First-principles data

[PET-OMat-S (machine-learned potential)] RuCoSi2 [P21]: cell volume per atom = 12.1 Å³/atom
[GFN1-xTB (tight binding)] R8 germanium, neutral vacancy (V_Ge) (site 2 of 2), pure-element reservoirs, 32-atom supercell: E_f = 0.28 eV
[DFT (PBE)] W3Mo [Cmmm], (010) surface, 4.5 Å film: E_vac − EF = 4.53 eV
[r2SCAN meta-GGA] SnPbSi4C2Ge4 [Cm]: N(E) within ~0.4 eV of EF = 0.146 states/eV per atom
[rev-vdW-DF2] Sn3V2O8 [C2] (remark: without LO-TO splitting): top zone-centre optical mode = 811 cm⁻¹
[PW91] molybdenum: N(E) within ~0.2 eV of EF = 0.622 states/eV per atom, mean carrier speed at the Fermi energy = 8.061 10⁵ m/s
[rSCAN] Al2NP [P-4m2], (100) surface, 16.0 Å film: ionization potential (IP) = 5.06 eV
[DFT (PBE)] Mg2AgZn [Fm-3m], (110)-oriented surface, 14.1-Å-thick slab: E_vac − EF = 3.98 eV
[DFT (PBE)] zinc(II) selenide, (110)-oriented surface, 10.1-Å-thick slab: surface formation energy = 0.31 J/m²; vs measured: surface energy = 0.6 J/m² ((110) face, fracture energy, fracture experiments)
[DFT (PBEsol)] Hf2MoWO10 [Cm]: crystallographic density Dx = 6.993 g/cm^3, mean distance to the closest neighbouring atom = 1.882 Å, unit-cell parameter a = 7.804 Å, b = 7.543 Å, unit-cell edge length c = 7.072 Å, β angle of the conventional unit cell = 114.6 degrees
[MS2] NbW2CN2 [P3m1]: N(E) within ~0.4 eV of EF = 0.286 states/eV per atom
[DFT (PBEsol)] CdAgPO4 [Cmcm]: calculated Eg = 0.90 eV